Simulation summary

| compound | space group | system | functional | remark | result |
|---|---|---|---|---|---|
| Pt(CH₂CHCH₂)₂ + SiH₄ → Pt(CH₂CHCH₂)(SiH₃) + CH₃CHCH₂ (silylation, gas phase) | - | - | PBE0-D3(BJ)//ωB97X-D3(BJ) | not checked against measurements; the saddle lies below the separated products; part of the path wasn't followed, so the barrier may be higher | ΔH‡(298 K) relative to separated reactants on the singlet surface 32.8 kJ/mol |
| pristine W(110) | - | reaction Ta(NMe2)5 → Ta(NMe2)4* + NMe2* (Ta(NMe2)5 = pentakis(dimethylamido)tantalum) at a full inhibitor layer of bis(dimethylamino)dimethylsilane (bound by SiMe2(NMe2)2 → SiC4H12N* + C2H6N*; 1.3 per nm²), less one molecule per cell,, surface cell area 1.48 nm², p = 10 Pa | transition-state theory on rev-vdW-DF2//r2SCAN+rVV10 | not checked against measurements; with estimated vibrations | log10 of the reverse rate constant in s⁻¹ at 250 °C -3.7; lg of the reactive collision probability at the surface at 250 °C -10.5 |
| monolayer MoS2, with one top S in 16 missing | - | etch step NF3(g) → F (on 2 Mo) + NF2 (near the surface, with no covalent bond to it) (NF3 breaking its N-F bond), A_cell = 1.40 nm² | HSE06-D3(BJ)//r2SCAN+rVV10 | not checked against measurements; the path was followed in a higher electronic state | barrier height ΔE‡ above the adsorbed pre-reaction complex 0.59 eV; transition-state energy relative to the separated reactants 0.41 eV; reverse barrier 2.39 eV; largest energy rise from any state to a later one on the reaction profile (overall barrier) 0.59 eV |
| tetragonal copper dialuminide | No. 140 | (110)-oriented surface, outer planes as cut: Al/Cu2/Al/Al2 at depths of 0.0/0.8/1.6/2.9 Å, axes: 6.0 × 6.0 × 4.9 Å | optB88-vdW//rev-vdW-DF2 | not checked against measurements | specific surface energy (at mid-range chemical potentials) 1.2 J m⁻² |
| wurtzite AlN with Mg on 12.5% of the cation sites and Zr on 12.5% of the cation sites, with the dopants filling whole columns along c | - | stress-free, Al36Mg6Zr6N48 cell | r2SCAN+rVV10 | - | static dielectric constant perpendicular to c at fixed strain 8.84; ε33^S (static) 12.18 |
| interstitial H at the (101) twin boundary of C54-TiSi₂ | - | solute loading 1.24 atoms nm⁻², a the shortest axis, c the longest | PBEsol | not checked against measurements; the solute's site lies off the boundary plane | segregation energy relative to the equivalent site in bulk TiSi₂ (negative if bound), most stable site 0.10 eV |
| aqueous conversion of [Ni(C6H8N3O2)(H2O)3]⁺ (octahedral, triplet, ligand bound by 1 amine N, 1 carboxyl O and 1 ring N, protonated at ring N) to [Ni(C6H8N3O2)(H2O)2]⁺ (square pyramidal, triplet, ligand bound by 1 amine N, 1 carboxyl O and 1 ring N, protonated at ring N) | - | balanced by liquid water; ligand, in any protonation state: L-histidinate | r2SCAN-D4/SMD//B3LYP-D4 with no outer waters | not checked against measurements | Gibbs energy change under standard-state conditions at 25 °C 27.4 kJ/mol |
| H-Si(110) surface with each top Si atom singly terminated | - | etch step (*Si)(*SiH)2Si(OH) + H2O(g) → (*Si)(*SiH)Si(OH)2 + *SiH2 (H2O breaking the Si-Si chain bond), A_cell = 1.25 nm² | HSE06-D3(BJ)//r2SCAN+rVV10 with a CCSD(T) cluster correction | r2SCAN+rVV10 missed its lab check on barriers | barrier height ΔE‡ above the adsorbed pre-reaction complex 2.47 eV; transition-state energy relative to the separated reactants 2.16 eV; reverse barrier 1.87 eV |